Calculated properties

* Rb2Ag2HfSe4 (space group C222, No. 21): TPSSh computed direct band gap 2.831 eV
* FeRh2Al (space group P4/mmm, No. 123): r2SCAN+rVV10 electronic density of states near the Fermi level (within about 0.2 eV) 0.459 states/eV per atom, mean Fermi speed 3.746 10⁵ m/s, degree of spin polarisation around EF -53.63 %, maximum atom-resolved spin moment 3.389 μ_B
* Ag4CuIn3 (space group P2/m, No. 10): PET-OMat-S (machine-learned potential) lowest zone-center optical phonon frequency (negative if imaginary) -34.87 cm⁻¹
* CaLaY2Te4 (space group P2/m, No. 10): r²SCAN electronic density of states near the Fermi level (within about 0.4 eV) 0.526 states/eV per atom
* Pb3FeNb2O9 (space group P-3m1): r²SCAN E_f -2.05 eV per atom
* Hf2TaWC4 (space group C2/m, No. 12): LDA (VWN) computed band gap Eg 0.00 eV
* Zn2CuGaSe4 (space group Fmm2): GGA-PBEsol median photon energy of the optical transitions 4.394 eV
* Ba2YInAg2S2Se4 (space group C2/m), -0.75% uniaxial strain along [100]: MACE-MPA-0 (machine-learned potential) E_strained − E_unstrained 0.225 meV per atom, uniaxial stress (tension positive) -0.362 GPa
* LaFCl2 (space group P63/mmc), -0.8% biaxial strain in the (0001) plane: vdW-DF-C09 volume 22.3 Å3/atom
* BiSbS4 (space group P1), P1 order with 50% unlike pairs: PET-OMAD-S+D3(BJ) (machine-learned potential) E_f -0.43 eV per atom
* Ti2FeIr2CuGa2 (space group P-4m2), P-4m2 order with 100% unlike pairs: optPBE-vdW electronic density of states near the Fermi level (within about 0.4 eV) 0.583 states/eV per atom
* Y6Rh2Al5SnGe4 (space group Amm2, No. 38): GGA-PBEsol volume 19.5 Å3/atom
* LaZnGa2Al4 (space group P4/mmm, No. 123): PBEsol+D3 E_f -0.29 eV per atom
* ZrV2SiC4 (space group P3m1, No. 156): MS-PBEl electronic density of states near the Fermi level (within about 0.2 eV) 0.564 states/eV per atom
* Pd5AuAgIn5 (space group Cm, No. 8): GGA-PBEsol volume 20.0 Å3/atom
* TaNbCo4Mo2 (space group P-4m2, No. 115), +1.5% biaxial strain parallel to (001): OFR2 electronic density of states near the Fermi level (within about 0.2 eV) 1.343 states/eV per atom
* L12 trinickel silicide, +2% biaxial strain parallel to (110): MS-PBEl electronic density of states near the Fermi level (within about 0.2 eV) 0.572 states/eV per atom, mean Fermi speed 1.602 10⁵ m/s, E_strained − E_unstrained 11.76 meV per atom, mean biaxial stress (tension positive) 8.812 GPa
* Ti4PdCu (space group P4/mmm, No. 123): EAM (force field) (remark: doubtful: it relaxed to a cell whose proportions differ from the given one's by over 8%) G_VRH 31.22 GPa, E_Hill 86.23 GPa, single-crystal elastic constant C11 131.2 GPa, single-crystal elastic constant C12 108.3 GPa, single-crystal elastic constant C13 121.2 GPa, single-crystal elastic constant C33 136.4 GPa
* Mg4LaGe3 (space group P4/mmm, No. 123): r²SCAN electronic density of states near the Fermi level (within about 0.2 eV) 0.326 states/eV per atom, G_VRH 34.61 GPa, E_Hill 87.27 GPa, single-crystal elastic constant C11 124.2 GPa, single-crystal elastic constant C12 22.12 GPa, single-crystal elastic constant C13 38.61 GPa
* CCl3F3Ge (space group C2/m), +2% uniaxial strain along [100]: GW (G0W0@r2SCAN) computed direct band gap 8.791 eV
* HgCoS2 (space group R-3m): DFT-LDA E_f -0.45 eV per atom
* Ag2ScAlS2Te2 (space group C2, No. 5), constrained to the Ag2AlGaS2Te2 lattice: evGW@r2SCAN computed direct band gap 2.700 eV
* YCr2Ga2 (space group I4/mmm): PET-OMat-S (machine-learned potential) E_f -0.13 eV per atom
* Hf3Cr2C2N3 (space group I4mm): HSE computed band gap Eg 0.00 eV